Formula; System; Functional; Remark; d_Mo-H (new bond, product state) [Å]
amorphous Ta2O5 with 4.7 OH per nm², carrying the product of Mo(cht)(CO)3 → Mo(cht)(CO)2* + CO; reaction Mo(cht)(CO)2* + H2 → Mo(cht)(CO)(H2)* + CO, 1.27 nm² cell; r2SCAN+rVV10; "one patch of a glass that a learned potential made; the slab has a lower form"; 1.83